First-principles data

formula & symmetry & system & theory & remark & result \\
\hline
zinc-blende indium phosphide & - & Fe$_{\mathrm{In}}$, uncharged, 5 unpaired e⁻ & PBEsol (partly with r2SCAN force constants) + T-matrix & not checked against measurements; leaves out scattering by the defect's spin or reorientation & ν$_{res}$ for phonon scattering 2.8 THz \\
adsorbate-free Y$_2$O$_3$(111) (bixbyite) & - & cell area 1.94 nm² & HSE06//r2SCAN+rVV10 & - & valence band edge of the top half of the slab, referenced to the vacuum level -6.37 eV; LUMO level of the upper half of the slab relative to vacuum -1.99 eV \\
AsH3 adsorbed on β-Si3N4(0001) with 6.0 NH2 and 6.0 NH per nm² & - & coverage 0.67 per nm², intact & ωB97M-V//r2SCAN+rVV10 & not checked against measurements & E$_{ads}$ (negative for stable adsorption) -0.27 eV \\
Σ29 (423)[11-2] symmetric tilt grain boundary in fluorite CoSi2 & - & - & r2SCAN & may include another fault beside the boundary; a lower structure may exist & maximum interstitial hole radius (hole center to nearest nucleus) 2.36 Å \\
reaction SiH$_4$* + Br* → SiH$_3$* + HBr* on Mo(110) precovered with 6.2 Br per nm² & - & A = 1.12 nm² & RPBE//rev-vdW-DF2 & an adsorbed state may be short-lived; it may split as it lands; the barrier may be too high, as the path starts above the reactants' lowest state; only an estimate, as no saddle converged; further bonds break past the saddle & activation energy relative to the separately adsorbed reactants 2.15 eV \\
Cl atom loss from gas-phase SF$_2$Cl⁻ to give SF$_2$⁻ & - & - & ωB97M-V//ωB97X-D3(BJ) & not checked against measurements & D(0 K) 3.12 eV \\
InGaZnO$_4$ (amorphous, low density, 5.53 g/cm³) & - & O atom (bonded to 1 In, 1 Ga and 1 Zn; 3.22 Å from the defect) at an O vacancy holding one H (charge -1; as H on metal; the missing O was bonded to 1 In, 1 Ga and 1 Zn; nearest metals Zn at 1.8 Å, In at 2.4 Å, Ga at 2.8 Å, In at 2.9 Å and Zn at 3.0 Å) & LAK on r2SCAN geometries & such values missed their lab check; a learned potential made the glass; metals trap two of the electrons, and in HSE06 such forms are almost never as stable as charge +1; includes a lasting rearrangement of the glass & C_Q (e²qQ/h) of ¹⁷O 5.61 MHz \\
a free-standing (112) film of 8 cation layers cut from tetragonal (P42/nmc) HfO2 & - & indexed on a 3.6 × 3.6 × 5.2 Å cell, with 3 H2O taken up on each face per 36 Å² cell & r2SCAN+rVV10 & not checked against measurements; it may have no barrier to the lower form; only metastable & average bond length d$_{avg}$ in cation layer 1 from the surface (mean of both sides of the slab) 2.075 Å; average bond length d$_{avg}$ in cation layer 2 from the surface (mean of both sides of the slab) 2.123 Å; average bond length d$_{avg}$ in cation layer 3 from the surface (mean of both sides of the slab) 2.133 Å; average bond length d$_{avg}$ in cation layer 4 from the surface (mean of both sides of the slab) 2.121 Å \\
gas-phase reaction MoO(OiPr)4 → MoO(OH)(OiPr)3 + propene & - & - & PBE0-D3(BJ) & not checked against measurements & Δ‡H at 298 K (one step) 218.7 kJ mol⁻¹; single-step entropy of the transition state relative to the reactants at 298 K and 1 bar 19 J/(mol K) \\
gas-phase dissociative electron attachment e⁻ + i-C4H10 → iPr + CH3⁻ & - & parent molecule: isobutane & r2SCAN-D4//ωB97X-D3(BJ) & not checked against measurements & 0 K thermochemical threshold energy 3.41 eV \\
hexagonal TaN (tantalum nitride) & P$\bar{6}$2m & - & r2SCAN & - & average Bader charge of Ta 1.72 e; average Bader charge of N -1.72 e \\
GeSi3 & P-4m2 & Cr on Si's site, an ordered alloy, on the 2g site with 2 Si + 2 Ge neighbours at a mean 2.38 Å & DD-RSH-CAM & this method missed its lab check on levels & 0–0 transition energy for hole capture starting from charge state -1 0.65 eV; d$_{FC}$ (hole capture, initial charge state -1) 0.15 eV; mean energy of the phonons coupled to hole capture by a centre of charge -1 27 meV; lower bound on the electron–phonon coupling strength (Huang–Rhys S) for hole capture at defect charge -1 5.5; classical barrier for nonradiative hole capture in charge state -1 0.43 eV; PL peak position for radiative hole capture by the -1 charge state 0.50 eV \\
organosilicate glass (SiCOH) with CH2 as a quarter of its bridges (modelled as Si32C16O48H32) & - & reaction Si-O + HF → Si-F + H-O of one molecule with one Si-O bond, at one 1.62 Å bond picked for a low transition state, with the attacked Si bonded to 3 O and 1 C, and the leaving O to 2 Si at an angle of 127° to the bond & transition-state theory on r2SCAN+rVV10 & not checked against measurements; the glass is a bond-switching model; the attacked bond doesn't fully break; no tunnelling or back reaction & log10 of the attempt frequency in s⁻¹ at 25 °C, including the zero-point energy factor 13.1; intrinsic rate constant at 400 °C with the molecule in place at the bond (log10 of the value in s⁻¹) 4.8; log₁₀ k$_{eff}$ (effective rate per bond in s⁻¹, equilibrium with 1 bar gas, 400 °C) 2.3; log10 of the attempt frequency in s⁻¹ at 400 °C, including the zero-point energy factor 12.4; intrinsic rate constant at 900 °C with the molecule in place at the bond (log10 of the value in s⁻¹) 7.8; log₁₀ k$_{eff}$ (effective rate per bond in s⁻¹, equilibrium with 1 bar gas, 900 °C) 3.7 \\
clean ($\bar{1}$11) facet of m-ZrO$_2$ & - & etch step *ZrBr + HBr(g) → *ZrBr-Br + H (on 1 O) (HBr splitting its H-Br bond; once the site has reacted with 1 HBr), cell area 1.33 nm² & ωB97M-V//r2SCAN+rVV10 & not checked against measurements & adsorption energy before reaction (negative if bound) -0.58 eV \\
Al 3-atom cluster supported on TiN(111) with a complete O layer occupying the next layer of N sites & - & most stable configuration found, no reaction with the surface & r2SCAN+rVV10 & this method missed its lab check; an idealized termination & binding energy per atom relative to isolated adatoms (positive = bound) -0.26 eV; energy cost of splitting off one atom as an isolated adatom -0.37 eV; per-atom energy with the bulk metal as zero 0.26 eV; average binding energy per atom of the supported cluster, free-atom reference (positive = bound) 3.48 eV \\
van der Waals stack of 3 H-phase MoTe$_2$ sheets in the order AbA, CaC, AbA & - & bottom-up stacking notation, uppercase anions, clamped-ion calculation with symmetric dual-gate doping and 300 K carriers & rev-vdW-DF2 & not checked against measurements & p_1/p$_{tot}$ (layers numbered from the bottom) at hole doping p$_{tot}$ = 0.3×10¹³ cm⁻² 0.30; p_2/p$_{tot}$ (layers numbered from the bottom) at hole doping p$_{tot}$ = 0.3×10¹³ cm⁻² 0.39; p_3/p$_{tot}$ (layers numbered from the bottom) at hole doping p$_{tot}$ = 0.3×10¹³ cm⁻² 0.30; fraction of the doped electrons in layer 1 from the bottom at n = 0.3×10¹³ cm⁻² 0.23; fraction of the doped electrons in layer 2 from the bottom at n = 0.3×10¹³ cm⁻² 0.55; fraction of the doped electrons in layer 3 from the bottom at n = 0.3×10¹³ cm⁻² 0.23 \\